crystal & theory & remark & result \\
\hline
LaW–amorphous SiO$_2$ interface & r2SCAN with HSE06 band edges & a learned potential made the glass; doubtful & p-type Schottky barrier 6.04 eV \\
amorphous Pr0.8Al0.2O1.5 on GaN & r2SCAN with hybrid band edges & a learned potential made the glass; 4f levels left out & valence band discontinuity (hole barrier) 0.683 eV \\
ReSi$_3$–amorphous HfO$_2$ interface & r2SCAN with HSE06 band edges & a learned potential made the glass; doubtful & p-type Schottky barrier 4.12 eV \\
BiCu–amorphous ZrO$_2$ interface & r2SCAN with HSE06 band edges & a learned potential made the glass; doubtful & p-type Schottky barrier 3.51 eV \\
GaN/amorphous Hf$_{0.5}$Si$_{0.5}$O$_{1.22}$N$_{0.52}$ interface & r2SCAN with hybrid band edges & a learned potential made the glass & valence band discontinuity (hole barrier) 0.135 eV \\
I4/m Ti5Te4(100) on Fm-3m PbTe(110) & r2SCAN+rVV10 with HSE06 band edges & this method failed a lab check: a barrier's change between two metals on one substrate & p-type Schottky barrier 0.510 eV \\
AlTc–amorphous ZrO$_2$ interface & r2SCAN with HSE06 band edges & a learned potential made the glass; doubtful & p-type Schottky barrier 3.98 eV \\
La$_3$Ni–amorphous ZrO$_2$ interface & r2SCAN with HSE06 band edges & a learned potential made the glass; doubtful & p-type Schottky barrier 4.34 eV \\
Mn3Au on amorphous SiO2 & r2SCAN with HSE06 band edges & a learned potential made the glass; doubtful & p-type Schottky barrier 4.79 eV \\
4H-SiC/amorphous Nb$_{0.6}$Ga$_{0.4}$O$_{2.1}$ interface & r2SCAN with hybrid band edges & a learned potential made the glass & valence band discontinuity (hole barrier) 2.63 eV \\
Pm(0001)/PbSe(100) interface & r2SCAN+rVV10 with HSE06 band edges & this method failed a lab check: a barrier's change between two metals on one substrate; 4f levels left out & p-type Schottky barrier 0.373 eV \\
amorphous Al0.9Nb0.1O1.6 on 4H-SiC & r2SCAN with hybrid band edges & a learned potential made the glass & valence band discontinuity (hole barrier) 3.06 eV \\
amorphous BaO on GaN & r2SCAN with hybrid band edges & a learned potential made the glass & valence band discontinuity (hole barrier) -0.112 eV \\
Hf–amorphous SiO$_2$ interface & r2SCAN with HSE06 band edges & a learned potential made the glass; doubtful & p-type Schottky barrier 5.53 eV \\
4H-SiC/amorphous Ge$_{0.5}$Nb$_{0.5}$O$_{1.93}$N$_{0.21}$ interface & r2SCAN with hybrid band edges & a learned potential made the glass & valence band discontinuity (hole barrier) 2.19 eV \\
Os$_3$Sr–amorphous HfO$_2$ interface & r2SCAN with HSE06 band edges & a learned potential made the glass; doubtful & p-type Schottky barrier 4.43 eV \\
PtTe$_2$–PbI$_2$ monolayer interface & r2SCAN+rVV10 with HSE06 band edges & this method failed a lab check: a barrier's change between two contacts, against spectra & p-type Schottky barrier 2.44 eV \\
ReTc–amorphous SiO$_2$ interface & r2SCAN with HSE06 band edges & a learned potential made the glass; doubtful & p-type Schottky barrier 5.08 eV \\
W$_3$Sn–amorphous Al$_2$O$_3$ interface & r2SCAN with HSE06 band edges & a learned potential made the glass; doubtful & p-type Schottky barrier 3.92 eV \\
NiAl(110)–Bi$_2$Se$_3$ monolayer interface & r2SCAN+rVV10 with HSE06 band edges & the sheet didn't stay whole; this method failed a lab check: a barrier's change between two contacts, against spectra & p-type Schottky barrier 1.71 eV \\
V$_3$Bi–amorphous ZrO$_2$ interface & r2SCAN with HSE06 band edges & a learned potential made the glass; doubtful & p-type Schottky barrier 3.78 eV \\
AuLa–amorphous SiO$_2$ interface & r2SCAN with HSE06 band edges & a learned potential made the glass; doubtful & p-type Schottky barrier 5.98 eV \\
TiSe$_2$(0001)/PbSe(100) interface & r2SCAN+rVV10 with HSE06 band edges & this method failed a lab check: a barrier's change between two metals on one substrate & p-type Schottky barrier -0.173 eV \\
TiY–amorphous ZrO$_2$ interface & r2SCAN with HSE06 band edges & a learned potential made the glass; doubtful & p-type Schottky barrier 4.30 eV \\